DFT results

Q: What does DFT (r2SCAN) give for tetragonal ordered Ir2ZnGa0.5Al0.5 in P4/mmm, No. 123?
A: The total magnetic moment per atom is 0.0 μB/atom.